First-principles data

Ta2VNb3C6 (space group C2/m) by DFT-PBEsol → mean separation ⟨d⟩ between tantalum and its 6 closest neighbors 2.200 Å, mean separation ⟨d⟩ between vanadium and its 6 closest neighbors 2.165 Å
Na$_3$LiAl$_4$O$_8$ (space group C2), neutral Al vacancy (V$_{\mathrm{Al}}$) (site 1 of 3), 32-atom host supercell by DFT-PBEsol → net spin magnetisation per cell 3 μ_B, maximum local spin moment 0.498 μ_B
zinc-blende ZnSe, (110) face, 7.9 Å thick film by Stillinger-Weber (force field) → E$_{surf}$ 0.95 J m-2 [experimental value: surface energy 0.6 J/m² ((110) face, fracture energy, fracture experiments)]
Mg2Sb2Se5S, sheet by DFT-PBE (remark: doubtful) → E$_{vac}$ − E$_{CBM}$ 4.95 eV
Mn2VPO7 (space group Cm) by PET-OMat-S (machine-learned potential) → volume per atom 12.5 Å3/atom
ilmenite-type KSbO$_3$ by DFT-PBEsol → highest Γ-point phonon frequency of the simulation cell 635.4 cm-1
eta-AuSn$_4$ (space group Ccce), (001) face, 6.7 Å thick film by rev-vdW-DF2 (remark: doubtful: it includes the strain energy of another functional's geometry) → E$_{surf}$ 0.60 J m-2
MoWCSi (space group P31m) by DFT (LDA) → calculated band gap 0.00 eV
CuAl$_5$ (space group P2/m) by DFT-PBE → mean density of states in a window of roughly ±0.2 eV centred on E$_F$ 0.389 states/eV per atom
Sc$_3$In$_2$AlN$_6$ (space group C2/m) by revPBE → calculated lowest direct bandgap 1.405 eV
YNi2B2C (space group I4/mmm), (100) surface, 3.5 Å film by DFT-PBEsol → mean nearest-neighbour (NN) spacing 1.797 Å, film thickness measured between the outermost atomic centers 1.935 Å, minimum interatomic distance 1.471 Å
γ-InSe (space group R3m), two-dimensional (2D) nanosheet, 1-layer by r2SCAN+D3(BJ) → VBM depth below vacuum 6.30 eV
wurtzite CdS (space group P63mc), (10-10) surface, 14.6 Å film by DFT-PBE → VBM depth below vacuum 5.96 eV [experimental value: CdS (P63mc): ionisation energy 7.21 eV]
MoFeP (space group Pnma) by DFT-PBE → volume per atom 12.1 Å3/atom
Y$_2$STe$_2$ (space group Amm2) by DFT (LDA) → volume per atom 32.0 Å3/atom
BiSbSe$_2$Te, neutral Te vacancy (V$_{\mathrm{Te}}$) (next to 4 Bi and 2 Sb) in a sheet, 20-atom host supercell by DFT-PBEsol → work function 4.86 eV